DFT results

Formula; Case; Functional; Remark; Result
amorphous InGaZnO_x (In/Ga/Zn molar ratio 1/2/1); "O atom (bonded to 1 In, 2 Ga and 1 Zn; 3.19 Å from the defect) at an O vacancy holding one H (charge -1; as H on metal; the missing O was bonded to 1 In, 2 Ga and 1 Zn; nearest metals Ga at 1.8 Å, In at 2.0 Å, In at 2.2 Å, Zn at 2.5 Å and In at 3.2 Å)"; r2SCAN; "not checked against measurements; a learned potential made the glass; the structure isn't a minimum in HSE06; metals trap two of the electrons, and in HSE06 such forms are almost never as stable as charge +1; without the cell's charged background, about 0.2 eV higher per unit of positive charge; with the core hole its sign may differ"; "O 1s binding energy shift without final-state effects, relative to the O average in the defect-free film 0.26 eV; initial-state chemical shift of the O 1s XPS binding energy from the same atom's defect-free value 0.04 eV"
subsurface C migration toward the (10-10) surface of Ru; initial state: most stable subsurface site down to 2.15 Å, final state: most stable surface site, 1.4 C atoms nm⁻²; rev-vdW-DF2; a lower route may have been missed; "Ea (overall, without ZPE) 0.22 eV; zero-point energy correction to the barrier -0.02 eV; pre-exponential factor k0 of the rate coefficient at 300 °C 7e+12 s⁻¹"
gas-phase reaction Hf(CH3O)3Cp + SiH(OSiH3)3 → Hf(Si(OSiH3)3)(CH3O)2Cp + CH3OH; "second reactant: a molecular model of a hydride; surface modeled: silica"; PBE0-D3(BJ)//ωB97X-D3(BJ); not checked against measurements; enthalpy barrier at 298 K with respect to the free reactants on the singlet potential energy surface 132.9 kJ mol⁻¹
gaseous SiCpH; name: (cyclopentadienyl)hydridosilicon; ωB97M-V//ωB97X-D3(BJ); -; "Si 3p AO contribution to the ionized MO (vertical ionization) 47 %; Si 3s AO contribution to the ionized MO (vertical ionization) 30 %; H 1s AO contribution to the ionized MO (vertical ionization) 15 %; C 2p AO contribution to the ionized MO (vertical ionization) 5 %; RMS radius of the orbital vacated by vertical ionization 1.7 Å"
amorphous Si3N4 with 4.3 NH2 and 4.3 NH per nm²; "MoCl5 adsorbed on a full inhibitor layer of CF3COOH (bound by CF3COOH + NH2* → C2O2F3* + NH3; 3.4 per nm²), 1.16 nm² cell, gas at 10 Pa"; transition-state theory on r²SCAN+rVV10; "not checked against measurements; one patch of a glass that a learned potential made; the slab has a lower form; with estimated vibrations"; common logarithm of the fraction of sites occupied by the intact molecule at equilibrium at 400 °C, disregarding reactions -8.3
amorphous InZnO_x (In/Zn = 1/2); "Zn atom (neighbours O at 1.93, 1.93 and 1.94 Å; H at 1.78 Å; nearest metal Zn at 3.07 Å; 1.78 Å from the defect) at interstitial H (charge 0; as H on metal; nearest metals Zn at 1.8 Å, Zn at 1.8 Å, In at 3.0 Å, In at 3.1 Å and Zn at 3.2 Å)"; LAK on r²SCAN geometries; "a learned potential made the glass; the structure isn't a minimum in HSE06; the isotropic part lacks core polarization; this form is never the stable one in HSE06"; "isotropic ⁶⁷Zn hyperfine coupling constant -32.8 MHz; principal ⁶⁷Zn hyperfine coupling constant of smallest magnitude -15.4 MHz; intermediate-magnitude principal value of the ⁶⁷Zn hyperfine tensor -39.2 MHz; ⁶⁷Zn HFC tensor principal value of greatest magnitude -43.8 MHz"
amorphous InGaZnO_x (In/Ga/Zn molar ratio 3/2/1); "O atom (bonded to 3 In and 1 Zn; 3.68 Å from the defect) at interstitial H (charge +1; as a hydroxyl; nearest metals Zn at 2.4 Å, Ga at 2.5 Å, In at 2.6 Å, In at 2.9 Å and Ga at 3.0 Å)"; r2SCAN; "such values missed their lab check; a learned potential made the glass"; "¹⁷O quadrupolar coupling constant C_Q 2.58 MHz; asymmetry parameter of the nuclear quadrupole interaction 0.41"
aqueous-phase scission of the silicon–oxygen bond in Si(OSiH3)3-OSiH3 (a molecular model for SiO2) by H3PO4; associative pathway, 3 additional explicit waters, etchant concentration 1 mol/L; ωB97M-V/C-PCM//B3LYP-D4; this method missed its lab check; "free energy of the pre-reaction complex with respect to the isolated reactants at 25 °C 33.3 kJ mol⁻¹; Gibbs free energy of the first intermediate (adduct) relative to the separated reactants at 25 °C 76.1 kJ mol⁻¹; ΔG‡(TS2, H transfer) measured from the separated reactants at 25 °C 76.2 kJ mol⁻¹; Gibbs free energy change from the separated reactants to the second intermediate, an adduct, at 25 °C 74.0 kJ mol⁻¹; relative free energy of the product complex (PC) at 25 °C, with the sum of the isolated reactants set to zero 35.9 kJ mol⁻¹"
chlorine interstitial in the subsurface region of CoSi2(111) (Si-terminated); Cl areal density 2.0 nm⁻², energetically preferred site between 2.58 and 5.16 Å deep; r²SCAN+rVV10 on rescaled rev-vdW-DF2 geometries; "the same calculation in rev-vdW-DF2 missed its lab check on pure metals; the thin clean slab is slightly more stable with its upper planes slid; a whole plane shifted sideways, so it may depend on the slab's size"; "E_abs of Cl (gas ref. HCl − 0.5 H2, exothermic negative) 5.43 eV; relative energy (on-surface chlorine taken as zero) 6.43 eV"
gas-phase reaction Ge(NEt2)2 → Ge(NHEt)(NEt2) + C2H4; -; ωB97M(2)//PBE0-D3(BJ); not checked against measurements; one-step enthalpic barrier at 298 K 267.6 kJ mol⁻¹
near-interfacial H_i defect in an a-Al2O3/a-InGa3Zn2O8 stack; 4.0 Å deep in the amorphous InGa3Zn2O8 measured from interface #1, number of bonds: 1 to O for charge +1 e, 1 to Ga and 1 to Zn for charge -1 e; HISS; "one site in one model; includes a wider rearrangement of the stack; the same calculation in HSE06 missed its lab check"; U_eff (q = 0) -5.52 eV
the reaction H2* → 2 H* on Mo(321) precovered with 10.8 F per nm²; 1.11 nm² cell; harmonic transition-state theory on optB88-vdW//rev-vdW-DF2; the same calculation in rev-vdW-DF2 missed its lab check on clean surfaces' barriers; "log10(k1/s⁻¹), forward step, T = 200 °C 5.2; log10(k1/s⁻¹), forward step, T = 300 °C 6.0; log10(k1/s⁻¹), forward step, T = 400 °C 6.6; log10 of the reverse rate constant in s⁻¹ at 300 °C, per site at unit coverages 6.3; decadic logarithm of the reactive sticking coefficient at 300 °C in the absence of blocking by the layer -5.6"